First-principles data

rSCAN gives cubic beryllium carbide (space group Fm-3m) (+1.6% [111] uniaxial strain, lateral dimensions fixed) an E_strained − E_unstrained of 2.485 meV/atom and a uniaxial stress (tension positive) of 7.325 GPa. PBE predicts that wurtzite InN (space group P63mc) (+1.2% biaxial strain in the (0001) plane) has an E_strained − E_unstrained of 3.118 meV/atom and an average in-plane normal stress (+ tensile, − compressive) of 2.722 GPa. PET-OMat-S (machine-learned potential) predicts that anatase (titanium dioxide) (under biaxial strain of +2% in the (001) plane, other dimensions fixed) has an E_strained − E_unstrained of 12.95 meV/atom and an average in-plane normal stress (+ tensile, − compressive) of 8.368 GPa. LDA predicts that graphite (carbon) (space group P6_3/mmc) (under biaxial strain of +1% in the (0001) plane, other dimensions fixed) has an E_strained − E_unstrained of 6.675 meV/atom and an average in-plane normal stress (+ tensile, − compressive) of 12.53 GPa. BLYP+D3 gives orthorhombic cesium peroxide (space group Immm) ((001) in-plane biaxial strain of -1.2%) an E_strained − E_unstrained of 0.982 meV/atom and an average in-plane normal stress (+ tensile, − compressive) of -0.471 GPa. MS2 gives hexagonal ordered Si0.5Sn0.5 (space group P-6m2) ((0001) in-plane biaxial strain of +1.5%) an E_strained − E_unstrained of 5.804 meV/atom and an average in-plane normal stress (+ tensile, − compressive) of 2.255 GPa. PBEsol gives Ruddlesden-Popper strontium orthotitanate (space group I4/mmm) (uniaxial strain ∥ [001]: -1%) an E_strained − E_unstrained of 0.978 meV/atom and a uniaxial stress (tension positive) of -2.163 GPa. PET-MAD-S 1.6 (machine-learned potential) gives rock-salt sodium bromide ((110) in-plane biaxial strain of -0.5%) an E_strained − E_unstrained of 0.189 meV/atom and an average in-plane normal stress (+ tensile, − compressive) of -0.228 GPa. PBEsol predicts that tetragonal NiSi3P4 (space group I-42m) (under biaxial strain of +2% in the (001) plane, other dimensions fixed) has an E_strained − E_unstrained of 10.25 meV/atom and an average in-plane normal stress (+ tensile, − compressive) of 4.612 GPa. Stillinger-Weber (force field) gives cadmium telluride ((001) in-plane biaxial strain of -1%) an E_strained − E_unstrained of 1.020 meV/atom and an average in-plane normal stress (+ tensile, − compressive) of -0.479 GPa. r²SCAN+rVV10 predicts that CuAu-ordered Ga0.5Al0.5N (space group P-4m2) ((001) in-plane biaxial strain of -0.5%) has an E_strained − E_unstrained of 0.516 meV/atom and an average in-plane normal stress (+ tensile, − compressive) of -1.441 GPa. MACE-MPA-0 (machine-learned potential) gives trigonal CaGaSiH (space group P3m1) ((0001) in-plane biaxial strain of +3%) an E_strained − E_unstrained of 13.31 meV/atom and an average in-plane normal stress (+ tensile, − compressive) of 3.981 GPa. PBE gives indium phosphide (under biaxial strain of +1.5% in the (111) plane, other dimensions fixed) an E_strained − E_unstrained of 4.639 meV/atom and an average in-plane normal stress (+ tensile, − compressive) of 2.088 GPa. r2SCAN predicts that tetragonal BaO2 (space group I4/mmm) (+2.4% biaxial strain in the (001) plane) has an E_strained − E_unstrained of 9.436 meV/atom and an average in-plane normal stress (+ tensile, − compressive) of 3.863 GPa. r2SCAN gives Au2S (space group Pn-3m) (+1% biaxial strain in the (001) plane) an E_strained − E_unstrained of 0.302 meV/atom and an average in-plane normal stress (+ tensile, − compressive) of 0.202 GPa. PBE predicts that hexagonal diamond silicon (space group P6_3/mmc) (uniaxial strain ∥ [11-20]: +1.6%) has an E_strained − E_unstrained of 2.616 meV/atom and a uniaxial stress (tension positive) of 2.548 GPa. LDA gives MgZnO2 (space group P3m1) (-0.75% biaxial strain in the (0001) plane) an E_strained − E_unstrained of 0.922 meV/atom and an average in-plane normal stress (+ tensile, − compressive) of -1.729 GPa. r2SCAN predicts that calcium carbide-I (space group I4/mmm) (uniaxial strain ∥ [110]: -3%) has an E_strained − E_unstrained of 5.675 meV/atom and a uniaxial stress (tension positive) of -3.863 GPa. PET-OMAD-S (machine-learned potential) predicts that tetragonal CsBr2F (space group P4/mmm) ((001) in-plane biaxial strain of +3%) has an E_strained − E_unstrained of 5.139 meV/atom and an average in-plane normal stress (+ tensile, − compressive) of 0.780 GPa. PBE predicts that α-germanium telluride (uniaxial strain ∥ [1-100]: -1%) has an E_strained − E_unstrained of 0.681 meV/atom and a uniaxial stress (tension positive) of -0.626 GPa. SevenNet-0 (machine-learned potential) predicts that cubic rhenium trioxide ((111) in-plane biaxial strain of -3%) has an E_strained − E_unstrained of 24.60 meV/atom and an average in-plane normal stress (+ tensile, − compressive) of -9.810 GPa. PET-OMAD-S+D3(BJ) (machine-learned potential) predicts that zinc-blende BeSe (space group F-43m) (+1.5% uniaxial strain along [111], other dimensions held) has an E_strained − E_unstrained of 1.875 meV/atom and a uniaxial stress (tension positive) of 2.456 GPa. r2SCAN predicts that zinc-blende AlP (space group F-43m) (+1.5% shear strain between [001] and [110]) has an E_strained − E_unstrained of 0.918 meV/atom and a tangential stress of 1.000 GPa. r2SCAN gives rhombohedral aluminum carbide (uniaxial strain ∥ [0001]: +2.4%) an E_strained − E_unstrained of 7.273 meV/atom and a uniaxial stress (tension positive) of 8.477 GPa.